First-principles data

Calculations on the (001) surface of V3Ru in Cmcm (4.2 Å film) with r2SCAN+SOC yield a density of states N(E) averaged over approximately E_F ± 0.2 eV of 1.397 states/eV per atom.
Calculations on an isolated sheet of Cu1 O2 in R-3m (2 layers) with r2SCAN+D3(BJ) yield a density of states N(E) averaged over approximately E_F ± 0.2 eV of 1.179 states/eV per atom.
Calculations on Po1 Y1(001) in Fm-3m (6.2 Å film) with TM yield a density of states N(E) averaged over approximately E_F ± 0.2 eV of 0.693 states/eV per atom.
Calculations on Bi1 Nb5(100) in Cmmm (4.6 Å film) with r2SCAN+SOC (remark: doubtful) yield a density of states N(E) averaged over approximately E_F ± 0.2 eV of 0.806 states/eV per atom.
Calculations on a (110) slab of Cu1 Pd8 (about 12 Å thick ({100} on the underlying cubic axes), with Pt for the outermost Pd) with r²SCAN yield a density of states N(E) averaged over approximately E_F ± 0.2 eV of 1.537 states/eV per atom.
With SOGGA, we obtain for Na6MgSn2 in C2/m a density of states N(E) averaged over approximately E_F ± 0.2 eV of 0.126 states/eV per atom.
Calculations on Cd1 Sn2 Te3(100) in I4/mmm (6.6 Å film) with r²SCAN yield a density of states N(E) averaged over approximately E_F ± 0.2 eV of 0.362 states/eV per atom.
Calculations on the (100) surface of MnFeAl2 in I-4m2 (7.2 Å film) with TASK yield a density of states N(E) averaged over approximately E_F ± 0.2 eV of 0.313 states/eV per atom, an electron spin polarization in an energy window around E_F of -14.68 % and a largest atomic spin magnetic moment of 3.931 Bohr magnetons.
Calculations on Ba1 Rh2 Si2(010) in P21/c (6.6 Å film) with GGA-PBEsol yield a density of states N(E) averaged over approximately E_F ± 0.2 eV of 0.550 states/eV per atom.
Calculations on Hf1 P2 Sc1(10-10) in R-3m (5.3 Å film) with r²SCAN yield a density of states N(E) averaged over approximately E_F ± 0.2 eV of 0.685 states/eV per atom.
Calculations on Al2 Ru5 Ta2 Ti1(110) in P4/mmm (8.7 Å film) with rev-vdW-DF2 yield a density of states N(E) averaged over approximately E_F ± 0.2 eV of 0.695 states/eV per atom.
With HISS, we obtain for the (11-20) surface of CaPtP in P-6m2 (22.1 Å film) a density of states N(E) averaged over approximately E_F ± 0.2 eV of 0.351 states/eV per atom.
Calculations on Ge1 Mg4 Rh5(110) in P4/mmm (4.3 Å film) with r²SCAN yield a density of states N(E) averaged over approximately E_F ± 0.2 eV of 1.189 states/eV per atom.
Calculations on Al3 Ni7(010) in C2/m (5.4 Å film) with r2SCAN+rVV10 yield a density of states N(E) averaged over approximately E_F ± 0.2 eV of 0.863 states/eV per atom.
Calculations on Ru3 Ta5 in P4/mmm with r²SCAN yield a density of states N(E) averaged over approximately E_F ± 0.2 eV of 1.073 states/eV per atom.
Calculations on Ag2 Rh1 Zn5 in I4/mmm with HSE yield a density of states N(E) averaged over approximately E_F ± 0.2 eV of 0.238 states/eV per atom.
With rev-vdW-DF2, we obtain for an isolated sheet of Nb2 Pt1 S6 in C2/m (2 layers) a density of states N(E) averaged over approximately E_F ± 0.2 eV of 0.156 states/eV per atom.
With HSE, we obtain for Co1 Ge2 La1(001) in Cmcm (8.4 Å film) a density of states N(E) averaged over approximately E_F ± 0.2 eV of 0.519 states/eV per atom.
Calculations on a (100) slab of Ga2 La2 Mg1 (about 8 Å thick (on the ordered crystal's own axes), with Al for the outermost Ga) with GGA-PBEsol yield a density of states N(E) averaged over approximately E_F ± 0.2 eV of 1.290 states/eV per atom.
Calculations on In1 Pd2 Ti2(100) in P4/mbm (3.7 Å film) with HSE yield a density of states N(E) averaged over approximately E_F ± 0.2 eV of 0.631 states/eV per atom.
Calculations on Au3 In3 Sn1(10-11) in R-3 (13.1 Å film) with GGA-PBEsol (remark: doubtful) yield a density of states N(E) averaged over approximately E_F ± 0.2 eV of 0.401 states/eV per atom.
With HISS, we obtain for the (100) surface of V2Mo5 in C2/m (9.6 Å film) a density of states N(E) averaged over approximately E_F ± 0.2 eV of 0.606 states/eV per atom.
With r²SCAN, we obtain for Cr1 Mo3 Nb4(110) in P4/mmm (11.2 Å film) a density of states N(E) averaged over approximately E_F ± 0.2 eV of 0.851 states/eV per atom.
With HSE, we obtain for Fe1 Sc6 Se2(10-10) in P-62m (6.3 Å film) a density of states N(E) averaged over approximately E_F ± 0.2 eV of 0.732 states/eV per atom.